DFT results

FePt3 (P63/mmc, #194), neutral V(Fe) center, 24-atom cell by HISS -> density of states within about 0.4 eV of the Fermi level 0.376 states/eV per atom, spin polarisation near the Fermi level -28.65 %, net spin moment of the cell 28.01 μB, largest spin moment on one atom 3.837 μB
MoRuAl4 (Cmmm, #65), (100)-oriented surface, 4.5 Å film by vdW-DF-C09 (remark: doubtful: it includes the strain energy of another functional's geometry) -> surface energy 2.06 J/m²
MgCd2Zn3O6 (P31m, #157) by AM05 -> calculated band gap 0.74 eV
diphosphorus trisulfide (P2S3) (Pmn21, #31), two-dimensional crystal, 1 layer by HSE06+D3 -> mean distance to the nearest neighbour 2.112 Å, height between the outermost atoms 2.379 Å, lattice constant a 4.605 Å, lattice constant b 10.58 Å
FeCoAl2 (P4/mmm, #123), Ge(Al) center, 1 in 16 by r²SCAN -> density of states within about 0.4 eV of the Fermi level 0.612 states/eV per atom, spin polarisation near the Fermi level -25.99 %, net spin moment of the cell 1.609 μB, largest spin moment on one atom 1.151 μB
barium titanate (BaTiO3) (C2221, #20), Gd(Ba) center (site 1 of 2), 1 in 6 by GGA-PBEsol -> lattice constant a 5.692 Å, lattice constant b 9.799 Å, lattice constant c 13.84 Å, change in volume per atom -1.201 %
AgSbSe3 (C2/m, #12) by AM05 -> volume 27.5 Å³ per atom
InAl2BAs4 (R3m, #160), (11-20)-oriented surface, 9.8 Å film by HSE12 -> calculated smallest direct gap 1.554 eV